With HSE06 on r²SCAN geometries, we obtain for an O atom (bonded to 2 In and 2 Zn; 2.57 Å from the defect) at interstitial H (charge -1; as a hydroxyl; nearest metals Ga at 2.4 Å, Zn at 2.5 Å, Ga at 2.6 Å, Zn at 2.6 Å and Zn at 3.0 Å) in low-density amorphous InGaZnO$_4$ (5.24 g/cm³) (remark: such values missed their lab check; a learned potential made the glass; metals trap two of the electrons, and in HSE06 such forms are almost never as stable as charge +1; includes a lasting rearrangement of the glass) a nuclear quadrupole coupling constant C_Q of ¹⁷O of -2.99 MHz.